When adsorbed C2H4 on the (100) surface of iridium (simulation cell of 1.19 nm² in the surface plane) is calculated with RPBE//rev-vdW-DF2 (remark: a forced packing, past saturation), the average E_ads at 7.6 adsorbates/nm², negative for exothermic adsorption is 0.25 eV.
We ran r2SCAN+rVV10//rev-vdW-DF2 on the (0001) facet of Ti5Si3, Si/Ti-terminated, with adsorbed CO (simulation cell of 1.44 nm² in the surface plane) (remark: not checked against measurements; run without spin, with rev-vdW-DF2's change with spin added; the program warned about an electronic state) and found that its average E_ads at 0.7 adsorbates/nm², negative for exothermic adsorption is -2.76 eV.
When a NO overlayer on the Al/Cu-terminated η2-CuAl(001) surface, indexed with b < c < a (simulation cell of 1.23 nm² in the surface plane) is calculated with r2SCAN+rVV10//rev-vdW-DF2 (remark: not checked against measurements; the surface itself rearranges; at best metastable in rev-vdW-DF2), the average E_ads at 5.7 adsorbates/nm², negative for exothermic adsorption is -2.66 eV.
When an adlayer of cod on Al/Cu-terminated θ-CuAl2(101) (1.41 nm² cell, cod: 1,5-cyclooctadiene) is calculated with r2SCAN+rVV10//rev-vdW-DF2 (remark: not checked against measurements; the surface itself rearranges; a forced packing, past saturation), the average E_ads at 5.0 adsorbates/nm², negative for exothermic adsorption is 1.56 eV.
When CH3 adlayer on Al-terminated NiAl(100) (simulation cell of 1.0 nm² in the surface plane) is calculated with rev-vdW-DF2 (remark: not checked against measurements; a forced packing, past saturation), the average E_ads at 12.1 adsorbates/nm², negative for exothermic adsorption is -1.84 eV.